Simulation summary

DFT (PBEsol) gives the band of the rock of CH3 bonded to Si (the higher in wavenumber of 2 such; 2 modes per cell) at the reacting site after the step O-H* + SiMe3(OEt) → O-SiMe2(OEt)* + CH4 on amorphous SiO2 with 4.1 OH per nm² (1.5 nm² cell) (remark: such values missed their lab check in r2SCAN+rVV10; one small patch, and a learned potential made the glass; the product may have lower forms) an ω<sub>harm</sub> (intensity-weighted mean) of 822 cm⁻¹.